(110)-oriented Ca₂PtPd surface [Fm3̄m], 7.3 Å thick layer by HSEsol (remark: doubtful) → electronic DOS in a window of about ±0.2 eV centered on the Fermi energy 0.256 states/eV per atom
(112̄0)-oriented Hf₄AuGeN₂ surface [P6̄m2], 4.8 Å thick layer by DFT-PBEsol → WF 3.5 eV
MgNi₂O₄ [C2/m], substitutional Ge impurity at the Ni site (GeNi) (site 1 of 3), 1 out of 8 by DFT-r2SCAN (remark: doubtful: the average over energy may be far from the value at the Fermi level itself, and can even change the other way) → electronic DOS in a window of about ±0.4 eV centered on the Fermi energy 0.169 states/eV per atom
HfS3 [P21/m] by rev-vdW-DF2 → calculated bandgap 1.0 eV [lab value: optical gap = 1.95 eV (ZrSe3 type, diffuse reflectance spectroscopy)]
PtNi₂Cu₃ [P6̄m2] by EAM (force field) → lowest zone-center optical phonon frequency (negative if imaginary) 41.68 cm^-1
Nb5VW4 [P4/mmm], (101) surface, 12.5 Å film by rev-vdW-DF2 (remark: doubtful: it includes the strain energy of another functional's geometry) → specific surface energy 3.4 J/m2
(100)-oriented BaGaAlTe₄ surface [P4/nbm], 16.8 Å thick layer by r²SCAN+D4 → valence band maximum below the vacuum level 5.7 eV
InGa₅Al₂N₈ [C222], substitutional P impurity at the N site (PN) (next to 1 Al, 2 Ga and 1 In), 1 out of 16 by DD-RSH-CAM → calculated widest gap in the density of states around E_F 2.672 eV, calculated HOMO-LUMO gap 2.672 eV
(101̄0)-oriented Hf₅MoN₆ surface [P6̄2m], 4.6 Å thick layer by r²SCAN+SOC → electronic DOS in a window of about ±0.2 eV centered on the Fermi energy 0.645 states/eV per atom
BeZn₃Se₄ [P4̄3m] by OFR2 → atomic volume 21 Å³ per atom
Ba₈Cu₃Au₃Zn₂ [Fmm2] by DFT-PBEsol → atomic volume 32 Å³ per atom
Ag2HgSiSe4 [I-42m], (100) surface, 5.8 Å film by DFT-HSE06 → calculated direct band gap 2.118 eV
BaZn₂AlGe [I4mm], neutral Zn vacancy defect (VZn), simulation box of 25 atoms by DFT-HSE06 → electronic DOS in a window of about ±0.4 eV centered on the Fermi energy 0.282 states/eV per atom
Sc₂S₃ [Fddd], substitutional I impurity at the S site (IS) (site 2 of 2), 1 out of 24 by DFT (LDA) → calculated widest gap in the density of states around E_F 0.917 eV, calculated HOMO-LUMO gap 0.000 eV [lab value: undoped Sc2S3 (Fddd): band gap = 2.78 eV]
Y₅AuSe₄ [I4/m] by DFT-r2SCAN → cell parameter a 9.171 Å, lattice parameter c 5.829 Å, density ρ 6.486 g/cm³, ⟨d_NN⟩ 2.870 Å, smallest interatomic separation 2.847 Å
MoCo2, (001) film, about 8 Å thick ({0001} on the underlying hexagonal axes), with Al for the outermost Co by DFT-PBEsol → electronic DOS in a window of about ±0.2 eV centered on the Fermi energy 1.012 states/eV per atom, spin polarization near the Fermi level -13.10 %, maximum spin magnetic moment on a single atom 0.667 μB
AuCu₅AgIn₂ [Cm] by DFT-r2SCAN → bulk elastic modulus 124 GPa
Ba₃Sc₂TaO₉ [P3̄m1], neutral Sc vacancy defect (VSc), vs. pure elements, 30 atoms/cell by DFT-PBEsol → E_form 14.6 eV
(010)-oriented ScPd surface [Cmcm], 9.8 Å thick layer by r²SCAN+D3(BJ)-ATM → calculated bandgap 0.0 eV [lab value: bulk ScPd (CsCl type, Pm-3m): band gap = 0 eV (a metal, no gap)]
MgV₂Pd₉ [P4/mmm], neutral Pd-on-vanadium antisite defect (Pd_{V}), vs. pure elements, 48 atoms/cell by r²SCAN+D3(BJ) (remark: doubtful: it includes the strain energy of another functional's geometry) → E_form 0.9 eV
BaLaTe2 [P4/mmm], Se substituting for Te (next to 4 Ba and 2 La), 1 in 16 by PET-MAD-S 1.6 (machine-learned potential) → ΔE_sub -0.6 eV
MgCd2ZnSe4 [P3m1], (11-20) surface, 10.5 Å film by DFT-r2SCAN → electron affinity (EA) 3.9 eV
AmOCl [P4/nmm], neutral Cl vacancy defect (VCl), simulation box of 24 atoms by LDA+U → total magnetic moment per cell 49 μB, maximum spin magnetic moment on a single atom 5.455 μB
MgScGa [P6̄2m] by DFT (LDA) → electronic DOS in a window of about ±0.2 eV centered on the Fermi energy 0.255 states/eV per atom